Task: estimate the transition-state theory on r²SCAN+rVV10 (no better than guessing on published processes) result for the initial uptake of MoO2Cl2 after the inhibitor acetylacetone (enol) (100 Pa; a full layer wherever it stays) on TiN(111) with a full O layer on the sites of the next N layer and one third of the O terminated by H, versus amorphous HfO2 (6.7 OH/nm²) (precursor gas at 10 Pa) (remark: this method missed its lab check on sticking probabilities; first steps on ideal surfaces, not a film's selectivity; one patch of a glass that a learned potential made; the limits are for a further step that takes 1 s or no time; this approach missed its lab check on selectivity; uptake on HfO2 is rough; uptake on oxidised TiN is rough).
Answer: lower limit of log10 of the uptake rate on oxidised TiN over that on HfO2 at 250 °C 5.5, lower limit of log10 of the uptake rate on oxidised TiN over that on HfO2 at 400 °C 4.4, upper limit of the common logarithm of the ratio of the uptake rate on oxidized TiN to that on HfO2 at 250 °C 7.0 and upper limit of the common logarithm of the ratio of the uptake rate on oxidized TiN to that on HfO2 at 400 °C 6.5